Computed values

When an isolated N₂ molecule on unsupported graphene with a V_6 pore (one hexagon removed) terminated by 6 H atoms, one per edge atom is calculated with r²SCAN+rVV10 (remark: r2SCAN+rVV10 missed its lab check on the few such cases measured), the transition-state energy E_TS for crossing the membrane, relative to the free gas is 1.83 eV, the energy of the physisorbed state relative to the separated adsorbate and surface is -0.156 eV and the energy barrier E_b for crossing the membrane from the physisorption well is 1.99 eV. When the gas-phase dissociative ionization e⁻ + GeCl3(NC4H8) → GeCl3 + NC4H8⁺ (rearranged) + 2 e⁻ (ligand: pyrrolidino) is calculated with ωB97M-V//ωB97X-D3(BJ) (remark: not checked against measurements), the 0 K thermochemical limit for the reaction is 8.22 eV. We ran RPBE + Boltzmann transport with electron-phonon scattering on LiRhGa₂ in Fm3̄m (remark: the same calculation in r2SCAN missed its lab check on Hall coefficients for a constant mean free path) and found that its low-field ordinary Hall constant at 295 K (positive if hole-like) is 0.770 ×10⁻¹⁰ m³/C and its phonon-limited Hall mobility μ_H at 295 K is 3.6 cm²/(V s). When a hydroxyl's O at interstitial H (charge -1; with two electrons trapped on metals) in amorphous indium gallium zinc oxide with an atomic ratio of In:Ga:Zn = 4:2:3 is calculated with r²SCAN ΔSCF (remark: a learned potential made the glass; without the cell's charged background, about 0.2 eV higher per unit of positive charge; most sites may ionize in a larger cell; some sites include a lasting rearrangement of the glass; most sites are probably less stable than at charge +1), the mean O 1s core-level binding-energy shift over 23 sites (relative to the O mean in the defect-free film) is 1.09 eV, the O 1s core-level binding energy shift relative to the O average in the defect-free film (minimum over 23 sites) is 0.53 eV, the O 1s core-level binding energy shift relative to the O average in the defect-free film (maximum over 23 sites) is 1.89 eV, the O 1s core-level binding energy shift relative to the O average in the defect-free film, averaged over the 3 sites bonded to 1 Ga and 1 Zn is 1.29 eV, the average O 1s binding energy shift of the 4 O atoms coordinated by 2 In, with respect to the O average in the defect-free film is 0.88 eV and the O 1s core-level binding energy shift relative to the O average in the defect-free film, averaged over the 5 sites bonded to 2 In and 1 Zn is 0.99 eV. When an O atom (neighbours Ga at 1.88 Å (which has 5 O), In at 2.09 Å (5 O), In at 2.23 Å (6 O)) in amorphous indium gallium zinc oxide with an atomic ratio of In:Ga:Zn = 2:2:1 (defect-free, quenched sample 1, 1 eV broadening, energy scale calibrated to ZnO's measured peak) is calculated with r²SCAN with a full core hole (remark: not checked against measurements; a learned potential made the glass), the X-ray absorption cross-section σ at O K-edge peak 1 of 2 is 0.91 Mb and the O K-edge XANES peak height (absolute cross section, 2nd of 2 peaks) is 0.83 Mb. We ran r²SCAN ΔSCF on r²SCAN+rVV10 geometries on an N atom (in C3H8N; bonded to 2 C, and to Hf of the surface) of the adsorbed product of the step Hf(NEtMe)4 → Hf(NEtMe)3* + NEtMe* on clean (1̄11) face of HfO₂ in the monoclinic phase (coverage 0.76 per nm²) (remark: not checked against measurements; the product may have lower forms) and found that its N 1s CLS (reference: N bound to 2 C and 1 Hf in gas-phase TEMAHf) is -0.81 eV, its initial-state N 1s CLS (ref. N bound to 2 C and Hf in TEMAH gas) is 0.21 eV and its final-state term ΔE_final of the N 1s binding-energy shift from N with 2 C and one Hf as nearest neighbours in Hf(NEtMe)4 vapour is -1.02 eV. We ran RPBE on a Si dangling bond (two O neighbors and one Si neighbor) near the interface between SiO₂ and Si₀.₇₅Ge₀.₂₅(110) pseudomorphically strained to Si (1.4 Å into the amorphous SiO2 from interface 1, total charge 0, reaction: Si-H + H2O → Si-OH + H2) (remark: one path at one site in one model; not checked against measurements) and found that its initial state (IS) energy with the noninteracting neutral passivated defect and H₂O gas molecule as the reference is 0.20 eV and its energy of the activated complex (ref. charge-neutral passivated site alone and free H₂O) is 1.86 eV. We ran PBEsol ΔSCF on r²SCAN+rVV10 geometries on a Cl atom (in Cl3Ge; bonded to Ge) of reacted GeCl4 (split into Cl3Ge (on Ir) and Cl (on Ir)) on clean Ir(111) surface (coverage 0.98 per nm²) (remark: not checked against measurements; other products may be lower; a charge-transfer final state, so the main line may lie higher) and found that its Cl 2p3/2 binding energy plus the adsorbate-free surface's work function minus the 2p3/2 binding energy of Cl bonded to Ge in gaseous GeCl₄ is -2.23 eV.